DFT results

With PBEsol ΔSCF on r2SCAN geometries, we obtain for a pair made of a barium substitutional on hafnium and a carbon substitutional on oxygen (BaHf–CO) in monoclinic HfO2 (P21/c, #14) (charge +2, on the O site with 3 Hf at 2.04 to 2.14 Å, atom: Hf with 6 O at 2.06 to 2.22 Å and 1 C at 2.39 Å, 2.3 Å from the defect) (remark: such values missed their lab check, which had only other elements; the frozen core may make Hf's shifts 10 to 20% too large) a Hf 4f core-level shift (CLS) referenced to the ideal bulk crystal of 0.37 eV.
With PBEsol ΔSCF on HSE06 geometries, we obtain for a Hf atom (bonded to 6 O at 1.92 to 2.71 Å and 1 Si at 2.60 Å; 2.2 Å from the defect's centre; 1.2 Å into the orthorhombic Hf0.5Zr0.5O2 from the interface) at an O vacancy (charge -2; 0.4 Å into the orthorhombic Hf0.5Zr0.5O2 from the interface) in a stack of orthorhombic Hf0.5Zr0.5O2(100) on amorphous SiO2 (remark: atoms' shifts narrowly missed their lab check; one small model of the interface; the alloy is an ordered stand-in; the frozen core made Hf's shifts 21% too large in test molecules) a Hf 4f binding-energy shift relative to the defect-free orthorhombic Hf0.5Zr0.5O2 mean line of -1.57 eV, an initial-state contribution to the Hf 4f core-level shift, referenced to the mean line in defect-free orthorhombic Hf0.5Zr0.5O2 of -1.31 eV and a core-hole screening contribution to the Hf 4f BE shift, referenced to the average over interior sites of defect-free o-Hf0.5Zr0.5O2 of -0.26 eV.
Calculations on a Hf atom (bonded to 1 H at 1.83 Å and 6 O at 2.05 to 2.38 Å; bonded to the added H; 0.1 Å into the amorphous SiO2 from the interface) at interstitial H (charge -1; 1.8 Å into the amorphous SiO2 from the interface) in a stack of amorphous HfO2 on amorphous SiO2 with HSE06 ΔSCF (remark: atoms' shifts narrowly missed their lab check; one small model of the interface; the frozen core made Hf's shifts 21% too large in test molecules; includes this model's interface dipole) yield a ΔE_B(Hf 4f) referenced to the average line position inside the a-HfO2 layer without the defect of -0.23 eV.
With PBEsol ΔSCF on HSE06 geometries, we obtain for a Hf atom (bonded to 7 O at 2.04 to 2.67 Å; 3.4 Å from the defect's centre; 2.3 Å into the amorphous HfO2 from the SiO2/HfO2 interface nearest the channel's upper face) at an O vacancy (charge +2; 3.5 Å into the amorphous HfO2 from the SiO2/HfO2 interface nearest the channel's upper face) in a stack of HfO2/SiO2 on a (110)-oriented silicon substrate (remark: atoms' shifts narrowly missed their lab check; one small model of the interface; includes a wider rearrangement of the stack; atoms move off their sites; the defect has rebonded away from its first site; without the defect, a final state kept from drawing electrons into an empty level; a final state kept from drawing electrons into an empty level; the frozen core made Hf's shifts 21% too large in test molecules) a Hf 4f chemical shift relative to the same atom in the absence of the defect of 0.63 eV, an initial-state term of ΔE_B(Hf 4f) relative to the same atom in the defect-free model of 0.76 eV and a ΔE_B^final(Hf 4f), screening term only, vs. the same atom without the defect of -0.13 eV.
Calculations on a Hf atom (bonded to 6 O at 1.95 to 2.50 Å and 1 N at 2.31 Å; bonded to the added O; 2.4 Å into the amorphous HfO2 from the electrode's outer plane) at interstitial O (1.9 Å into the amorphous HfO2 from the electrode's outer plane) in a stack of amorphous HfO2 between TiN(001) electrodes with LAK ΔSCF on r2SCAN geometries (remark: atoms' shifts narrowly missed their lab check; one small model of the interface; the stack has a lower, rebuilt form; includes a wider rearrangement of the stack; atoms move off their sites; without the defect, a final state screened by an electron from the metal, up to 1 eV under the poorly screened one; a final state screened by an electron from the metal, up to 1 eV under the poorly screened one; the frozen core made Hf's shifts 21% too large in test molecules) yield a Hf 4f chemical shift relative to the same atom in the absence of the defect of 0.86 eV.
With r2SCAN ΔSCF on HSE06 geometries, we obtain for a Hf atom (bonded to 5 O at 1.93 to 2.13 Å; 2.1 Å from the defect's centre; 1.5 Å into the amorphous HfO2 from the interface) at an O vacancy (charge 0; 0.5 Å into the amorphous In3GaZn2O8 from the interface) in a stack of HfO2 on In3GaZn2O8 (both amorphous) (remark: atoms' shifts narrowly missed their lab check; one small model of the interface; the frozen core made Hf's shifts 21% too large in test molecules) a Hf 4f chemical shift relative to the same atom in the absence of the defect of 0.07 eV.
Calculations on a pair made of a hafnium substitutional on aluminum and the hydrogen interstitial (Hf_Al–H_i) in α-Al2O3 (R-3c, #167) (charge -2, atom: Hf with 1 H at 1.83 Å, 6 O at 2.05 to 2.26 Å and 1 Al at 2.56 Å, part of the defect) with PBEsol ΔSCF on r2SCAN geometries (remark: such values missed their lab check, which had only other elements; the frozen core may make Hf's shifts 10 to 20% too large) yield a ΔE_B(Hf 4f) relative to Hf_Al (q = +1) of -3.93 eV.
With HSE06 ΔSCF on r2SCAN geometries, we obtain for a pair made of a carbon substitutional on nitrogen and a hafnium substitutional on aluminum (CN–HfAl) in wurtzite AlN (charge 0, atom: Hf with 1 C at 2.03 Å and 4 N at 2.05 to 2.93 Å, part of the defect) (remark: such values missed their lab check, which had only other elements; the frozen core may make Hf's shifts 10 to 20% too large) a ΔE_B(Hf 4f) relative to Hf_Al (q = +1) of -1.37 eV.
Calculations on a Hf atom (bonded to 4 O at 1.97 to 2.08 Å, 1 Pt at 2.67 Å and 1 N at 2.74 Å; bonded to the added N; 2.5 Å into the monoclinic HfO2(010) from the electrode's outer plane) at interstitial N (1.2 Å outside the electrode's outer plane) in a stack of Pt(111)/m-HfO2(010)/Pt(111) MIM stack with LAK ΔSCF on r2SCAN geometries (remark: atoms' shifts narrowly missed their lab check; one small model of the interface; the shift's zero is unsure by a few tenths of an eV; the frozen core made Hf's shifts 21% too large in test molecules) yield a BE(Hf 4f) − mean BE(Hf 4f in defect-free monoclinic HfO2(010), 3–5.5 Å from the metal) of -0.46 eV.